Within r2SCAN+rVV10//rev-vdW-DF2, the elementary step Co(C2H5)Cl* → Co(C2H4)Cl* + H* at the Al/Co-terminated (110) surface of CoAl (remark: the same calculation in rev-vdW-DF2 missed its lab check; the energy of spin polarization is rev-vdW-DF2's; the program warned about an electronic state; may be too high, as its change with spin is borrowed; the barrier may be too low, as DFT didn't follow the whole path; the slab's lower magnetic state isn't used) is found to have an activation barrier from the adsorbed reactant of 0.15 eV.

the dissociation of adsorbed SiHCl3 into adsorbed SiCl3 and H on Mo(110) was studied in harmonic transition-state theory on optB88-vdW//rev-vdW-DF2 (remark: the same calculation in rev-vdW-DF2 missed its lab check on barriers; it probably has a faster way to split; the saddle is mainly another motion than the bond's breaking), where its log10 of the forward rate constant in s⁻¹ (200 °C) equals 11.0, its log10 of the forward rate constant in s⁻¹ (300 °C) equals 11.3, its log10 of the forward rate constant in s⁻¹ (400 °C) equals 11.4, its log10 of the backward rate constant in s⁻¹ (300 °C, per site at unit coverages) equals -6.8 and its log10 of the reaction probability per collision from the gas (300 °C) equals -0.1.

the Si-terminated TiSi2(111) surface (C54 structure) dosed in turn with Ti(CH3)Cl3, Si2Cl6 and H2 during thermal ALD of TiSi2 (doses: 10 Pa for 2 s then 100 Pa for 10 s then 100 Pa for 10 s, with 5 s purges) was studied in a mean-field microkinetic model on r2SCAN+rVV10//rev-vdW-DF2 (worse than guessing on published processes) (remark: this model missed its lab check; the model has no sink for the precursor's carbon, so any that stays limits growth; saturation is unsure, as dense layers rebuild the surface; no growth of TiSi2, with solid TiC favoured; that may be false, as this functional puts deposition too far uphill; not yet steady), where its net Si growth per cycle (300 °C) equals -0.021 atoms/nm² and its net Ti growth per cycle (300 °C) equals -0.010 atoms/nm².

Within rev-vdW-DF2 with HSE06 band edges, selenium substituting for carbon in zinc-blende SiC (Δμi = 0 for all elements, relative to the elemental phases) (remark: not converged with the cell's size; not checked against measurements) is found to have a formation energy with Fermi level in mid gap of 2.63 eV and a most stable charge with Fermi level in mid gap of 2 e.